First-principles data

Mn<sub>3</sub>Ti<sub>5</sub>O<sub>16</sub> [Cm, monoclinic] was studied in r2SCAN+U, where its b-axis electron effective mass equals 2.4 m_0, its electron mass 6° off the a-axis equals 6.7 m_0 and its m<sub>e</sub>* (6° from c*) equals 31 m_0.

Within DFT-r2SCAN, ScPuO<sub>3</sub> [Pnma, orthorhombic] is found to have a b-axis electron effective mass of 2.5 m_0, an electron m* (∥ a) of 5.6 m_0 and an electron effective mass along the c axis of 6.6 m_0.